Crystal & Functional & Reuss bulk modulus K$_{R}$ at room temperature (r2SCAN) [GPa] & measured \\
\hline
coesite (SiO$_{2}$) & r2SCAN, Reuss's bound at 300 K & 103.5 & bulk modulus = 96 GPa (coesite, single crystal, isothermal, static compression) \\